Computed values

With r²SCAN+U+rVV10 shifted to the HSE06 gap, we obtain for Cs2Ag2MnCl6 in C2/m a RI at 589 nm (15° from the c axis) of 1.81, an index of refraction for b-polarized light (589 nm) of 1.84 and a 589 nm refractive index along an indicatrix axis inclined at 15° to a of 1.87.
With r²SCAN+rVV10, we obtain for NaTl3Te2 in C2/m a heat of formation of -0.47 eV/atom.
With r2SCAN, we obtain for Ti12TaSn3 in Pmmm a Sn 5p electron count per atom (filled states) of 3.4 and an occupied Sn 5p band center relative to the Fermi level of -3.01 eV.
With r2SCAN, we obtain for Y2Pd5Si2 in P4/mmm (remark: metallic, and in good metals electrons carry most of the heat) a K/G of 2.42, a longitudinal acoustic velocity of 5.12 km s⁻¹, a shear wave velocity of 2.64 km s⁻¹, a mean sound velocity v_m of 2.96 km s⁻¹, a characteristic Debye temperature Θ of 342 K and a κ_L,min of 0.87 W/m-K.
With r2SCAN, we obtain for Li3AgPu2Se6 in C2/m a CBM effective mass of 12.00 m_e.
With r2SCAN, we obtain for MoFeB in Cmcm a B–B nearest-neighbor distance of 1.81 Å, a shortest Mo–B distance of 2.29 Å and a shortest Fe–B distance of 2.34 Å.
Calculations on Na2AgInF6 in R3 with r2SCAN yield an energy above the convex hull of 22 meV/atom, a cohesion energy of 3.83 eV/atom and a ρ_calc of 4.37 g/cm3.
With r2SCAN, we obtain for Ca3Zn4Ga4 in Immm an elastic stiffness constant C44 of 44.0 GPa, an elastic stiffness constant C55 of 37.7 GPa and an elastic stiffness constant C66 of 35.3 GPa.